Experiment gives CdSe (hexagonal, P63mc) a formation enthalpy of -136 kJ/mol. MACE-MPA-0+D3(BJ) (machine-learned potential) gives zinc-blende cadmium selenide a formation enthalpy of -0.58 eV per atom.